Calculated properties

YSc2InGa2N6 (Cm, no. 8)
functional: r²SCAN
remark: doubtful: the cell and its end members may not have kept one structure
ΔE_mix vs. Cm Sc3InGa2N6 and Cm Y3InGa2N6: 28.17 meV/atom

HfGeO4 (Cmmm), (100) surface, 13.1 Å film
functional: CHGNet 0.3.0+D3(BJ) (machine-learned potential)
surface energy σ: 1.05 J/m²

MgCdS2 (R-3m, no. 166), neutral interstitial oxygen (O_i), cell size N_atoms = 28
functional: r²SCAN
maximum host-atom displacement Δr_max: 0.693 Å

InAuSn8 (C222, no. 21)
functional: GGA-PBE
mass per unit volume: 7.610 g/cm³
mean NN distance: 2.937 Å
a: 6.683 Å
unit-cell edge length b: 12.06 Å
lattice parameter c: 6.832 Å
average distance d_avg from Au to the 8 nearest atoms: 2.920 Å

BaMoS4 (I4_1/a, no. 88), (001)-oriented surface, 16.2-Å-thick slab
functional: r²SCAN
surface energy σ: 0.19 J/m²

Re7B3 (P6_3mc, no. 186), neutral rhenium interstitial (Re_i), cell size N_atoms = 40
functional: GGA-PBEsol
maximum host-atom displacement Δr_max: 2.253 Å

Ga2AlSbAs2 (I-4m2, no. 119)
functional: optB88-vdW
remark: doubtful: it includes the strain energy of another functional's geometry
ΔHf: -0.32 eV per atom

Mo2S3Se (Pmn2_1, no. 31), substitutional antimony impurity at the molybdenum site (Sb_Mo) (next to 3 S and 3 Se), 25% Sb doping
functional: LDA
theoretical energy of the lowest unoccupied state relative to the highest occupied state: 0.000 eV